DFT results

r2SCAN+rVV10 run on monoclinic Ag₂HgSnS₂Se₂ (C2), Te incorporated on the Se sublattice (Te_{Se}), sublattice concentration 1/8 (remark: doubtful: it includes the strain energy of another functional's geometry) finished: substitutional energy = 0.31 eV
SevenNet-l3i5 (machine-learned potential) run on hexagonal BaAu₅ intermetallic (P6/mmm), (10-10) surface plane, film 8.0 angstroms in thickness finished: surface energy γ = 0.57 J/m^2
DFT (r2SCAN) run on tetragonal IrRhNi₂ intermetallic (P4mm), Al incorporated on the Ni sublattice (Al_{Ni}) (next to 4 Ir and 8 Ni), sublattice concentration 1/16 (remark: doubtful) finished: substitutional energy = -1.78 eV
DFT (r2SCAN) run on trigonal ordered Rb₀.₅K₀.₅ZnP(11-20) slab (P-3m1), film 10.1 angstroms in thickness finished: surface energy γ = 0.53 J/m^2
DFT (PBEsol) run on Ba2PtCuZn6 (R-3m), (11-20) surface, 9.9 Å film finished: surface energy γ = 0.90 J/m^2
hybrid DFT (HSE06) run on tetragonal cesium rubidium osmium oxide CsRbOsO₄(100) slab (I-4), film 16.6 angstroms in thickness finished: avg. NN distance r_NN = 2.092 angstrom, film thickness (nucleus to nucleus) = 15.46 angstrom, shortest nearest-neighbor distance = 1.740 angstrom
WC run on tetragonal Rh₂AgZn₃ intermetallic (P4/mmm), (110) surface plane, film 8.6 angstroms in thickness finished: near-Fermi-level density of states (DOS, window half-width ≈ 0.2 eV) = 0.418 states/eV per atom
DFT (PBEsol) run on orthorhombic yttrium(III) sulfide (Pnma), As incorporated on the S sublattice (As_{S}) (5-fold site), As doping level: 4.17% finished: net spin magnetisation per cell = 1 μB, maximum local spin moment = 0.376 μB
rMS-RPBEl run on tetragonal VCr₈ intermetallic (I4/mmm), (110) surface plane, film 12.0 angstroms in thickness finished: theoretical E_g = 0.00 eV
DFT (PBEsol) run on monoclinic Mg₃La₂Co₂ intermetallic (C2/m), (100) surface plane, film 9.9 angstroms in thickness finished: magnetic moment = 0.03 μ_B/atom
hybrid DFT (HSE06) run on YHfNi (P4/nmm), (100) surface, 13.3 Å film (remark: doubtful: it includes the strain energy of another functional's geometry) finished: surface energy γ = 1.61 J/m^2
hybrid DFT (HSE06) run on MgAgLa4HgSn (Pmmm) finished: enthalpy of formation = -0.47 eV/atom
optB86b-vdW run on SrNiSi2 (R3m), (11-20) surface, 9.7 Å film (remark: doubtful: it includes the strain energy of another functional's geometry) finished: surface energy γ = 1.05 J/m^2
DFT (r2SCAN) run on tetragonal IrNi₆Ag intermetallic (P4/mmm) finished: near-Fermi-level density of states (DOS, window half-width ≈ 0.4 eV) = 1.019 states/eV per atom, spin polarization P close to the Fermi level = -56.50 %, maximum local spin moment = 0.948 μB
hybrid DFT (HSE06) run on tetragonal HfPd₂Au intermetallic (P4/mmm), (110) surface plane, film 7.3 angstroms in thickness finished: theoretical E_g = 0.00 eV
DFT (r2SCAN) run on monoclinic ZnGa₂Se₃Te (C2) finished: average electron effective mass = 0.17 m0
DFT (PBEsol) run on orthorhombic zirconium tungsten silicide ZrWSi (Pnma) finished: mean atomic volume = 16.5 Å^3/atom
DFT (PBEsol) run on orthorhombic Ga₂BAs₂Sb(100) slab (Imm2), film 9.7 angstroms in thickness finished: surface energy γ = 0.75 J/m^2
MACE-MPA-0 (machine-learned potential) run on tetragonal MnCo₅Ga₄ intermetallic (P4/mmm), (110) surface plane, film 8.0 angstroms in thickness finished: surface energy γ = 1.63 J/m^2
hybrid DFT (HSE06) run on monoclinic Cu₂CdGeS₃Te (Cm), As incorporated on the S sublattice (As_{S}) (site 1 of 2), sublattice concentration 1/12 (remark: doubtful: it includes the strain energy of another functional's geometry) finished: substitutional energy = 1.60 eV
SevenNet-l3i5 (machine-learned potential) run on tetragonal LaYO₂Te (I4mm) finished: elastic tensor component C44 = 11.38 GPa, Poisson's ratio (Voigt–Reuss–Hill average) = 0.328, longitudinal wave velocity of the polycrystalline aggregate = 3.999 km s⁻¹, transverse wave speed c_T in a polycrystalline solid = 2.024 km s⁻¹, θ_D from elastic constants = 244.4 K
DFT (PBEsol) run on tetragonal NbRh₂Al₃ intermetallic (P4/mmm), (110) surface plane, film 8.3 angstroms in thickness finished: workfunction = 4.59 eV
r2SCAN+D3(BJ) run on hexagonal titanium indium nitride Ti₃InN₂ (P6₃/mmc), neutral In monovacancy (V_{In}), 48 atoms per supercell, pure elements as reference finished: energy of formation = 2.36 eV
hybrid DFT (HSE06) run on trigonal barium orthothiophosphate (P-3m1) finished: optical transition energy (median) = 7.794 eV